First-principles data

Task: estimate the PET-OMat-S (machine-learned potential) result for SnSiGe2 (P-4m2).
Answer: cell volume per atom 25.7 Å3/atom

Task: estimate the PET-OMAD-S (machine-learned potential) result for a 2D sheet of SnSb2Te4 (R-3m) (number of layers: 1) (remark: doubtful: it includes the strain energy of another functional's geometry).
Answer: ΔEf -0.14 eV atom⁻¹

Task: estimate the WC result for In2PSb (11-20) (P3m1) (d_slab = 6.7 Å).
Answer: ionization potential (IP) 4.94 eV

Task: estimate the PBE result for the (11-20) surface of ZrRuN2 (R-3m) (8.3 Å film).
Answer: electron work function 3.94 eV